{"compound": "B in place of one N atom 2.1 Å below the TiN(100) surface", "method": "RPBE on rescaled rev-vdW-DF2 geometries", "remark": "the same calculation in rev-vdW-DF2 missed its lab check on pure metals", "substitution energy (B taken from gaseous BH3 minus 3/2 H2, N returned to gaseous NH3 minus 3/2 H2) [eV]": 0.18, "segregation energy ΔE_seg referenced to a like site 4.3 Å beneath the surface (negative values favour this site) [eV]": -0.13}
{"compound": "gaseous Pd(OH)2", "system": "name: dihydroxopalladium", "method": "PBE0-D3(BJ)//ωB97X-D3(BJ)", "remark": "not checked against measurements", "VIE [eV]": 9.86, "adiabatic ionization energy (AIE) [eV]": 9.56, "electron affinity at the fixed neutral geometry [eV]": 2.11, "adiabatic EA [eV]": 2.29, "anion VDE [eV]": 2.44}
{"compound": "a-InGaZnO4 obtained at a quenching rate of 270 K ps⁻¹", "system": "Ga atom (neighbours O at 1.89, 1.92, 1.95 and 2.01 Å; H at 1.67 Å; nearest metal Ga at 3.00 Å; 1.67 Å from the defect) at interstitial H (charge -1; as H on metal; nearest metals Ga at 1.7 Å, Zn at 1.8 Å, Zn at 2.6 Å, In at 3.0 Å and Ga at 3.1 Å)", "method": "HSE06 ΔSCF on r2SCAN geometries", "remark": "not checked against measurements; a learned potential made the glass; usually not the lowest form at this charge; without the cell's charged background, about 0.2 eV higher per unit of positive charge", "XPS chemical shift ΔEb of the Ga 2p level relative to its mean in the defect-free film [eV]": -0.28}
{"compound": "fluorite-type CoSi2", "space_group": "Fm-3m", "system": "Sb on Si's site", "method": "DFT-r2SCAN", "remark": "not checked against measurements", "defect relaxation volume [Å³]": 9.9, "slope of the defect formation energy versus biaxial strain in the (001) plane (tensile positive) [meV/%]": -97, "slope of defect formation energy vs. axial tensile strain, uniaxial stress in the [100] direction [meV/%]": -30}
{"compound": "Al(CH3CH(CH2)CH3)(EtCp) adsorbed on Al/Co-terminated CoAl(110)", "method": "rev-vdW-DF2", "remark": "the program warned about an electronic state", "net charge of the adsorbed species by Bader analysis [e]": -0.32, "work function change upon adsorption at one adsorbate per 1.6 nm² [eV]": -0.59, "harmonic ν_max of the adsorbate [1/cm]": 3038}
{"compound": "Ir(CO)3 + Cl⁺ + 2e⁻ channel in the electron ionization of gas-phase IrCl(CO)3", "method": "r2SCAN-D4//ωB97X-D3(BJ)", "remark": "not checked against measurements", "0 K thermochemical threshold energy [eV]": 16.94}
{"compound": "Te + Hf system (two neutral atoms in free space)", "system": "lowest state found, V(r)/(Z_1Z_2e²/4πε_0r)", "method": "scalar-relativistic r2SCAN", "remark": "not checked against measurements; lacks spin-orbit coupling, which matters here", "ratio of the interatomic potential to the unscreened nuclear Coulomb repulsion at 1.1 Å": 0.00386, "ratio of the interatomic potential to the unscreened nuclear Coulomb repulsion at 1.2 Å": 0.00279, "ratio of the interatomic potential to the unscreened nuclear Coulomb repulsion at 1.3 Å": 0.00200, "ratio of the interatomic potential to the unscreened nuclear Coulomb repulsion at 1.4 Å": 0.00143, "ratio of the interatomic potential to the unscreened nuclear Coulomb repulsion at 1.5 Å": 0.00103, "ratio of the interatomic potential to the unscreened nuclear Coulomb repulsion at 1.6 Å": 0.000713}
{"compound": "Mg/Ta co-doped rocksalt AlN with 33.3% Mg and 16.7% Ta on the cation sites", "system": "fully relaxed Al24Mg16Ta8N48 supercell, one special quasi-random structure", "method": "r2SCAN+rVV10", "cell volume per cation [Å³]": 18.68}
{"compound": "the gas-phase abstraction B(CH3)3 + H → B(CH2)(CH3)2 + H2", "method": "ωB97X-D3(BJ)", "ΔS of reaction at 1 bar and 298 K [J/(mol K)]": 24.0, "ZPE contribution to the enthalpy of reaction [kJ/mol]": -5.8}
{"compound": "amorphous In-Ga-Zn oxide (In:Ga:Zn = 3:1:1)", "system": "Zn atom (bonded to 4 O at 1.99 to 2.06 Å), defect-free, quenched sample 2", "method": "LAK on r2SCAN geometries", "remark": "such values missed their lab check; a learned potential made the glass", "C_Q (e²qQ/h) of ⁶⁷Zn [MHz]": 21.8}
{"compound": "rock-salt MgO", "system": "Mg vacancy, charge 0, spin 1, about D4h symmetry, nucleus: O with 5 Mg at 2.01 to 2.06 Å, 3.05 Å from the atom with the most spin, mean of 4 alike", "method": "r2SCAN on HSE06 geometries", "remark": "HSE06, which gave the structure, may spread the hole too far; the sign means little, as η is near 1", "¹⁷O nuclear quadrupole coupling e²Qq/h [MHz]": 0.58}
{"compound": "Σ3 (111) symmetric tilt grain boundary about the [1-10] axis in CsCl-type RuAl, with Co substituting for Ru", "system": "3.24 solutes per nm² of boundary", "method": "PBEsol + Landauer transport", "remark": "the same calculation in r2SCAN missed its lab check on pure metals' clean boundaries; the functionals differ widely on the added resistance; what a magnetic solute adds depends strongly on the functional; the functionals differ on the solute's moment; may not be converged; its magnetic state is unsure", "specific resistance of the spin-up channel [fΩ m²]": 2.41, "spin-down channel area-specific resistance [fΩ m²]": 2.41}